Computed values

PET-OMAD-S+D3(BJ) (machine-learned potential) run on Ge3O8Ti (C2/m), +2% (010) biaxial strain, out-of-plane dimension fixed finished: strain-induced change in total energy = 10.69 meV per atom, half-trace of the in-plane stress tensor (compression negative) = 8.428 GPa
PBEsol run on cubic strontium tin oxide (Pm-3m), at p = 8 GPa (remark: doubtful) finished: reciprocal of the direction-averaged inverse hole effective mass = 0.957 m0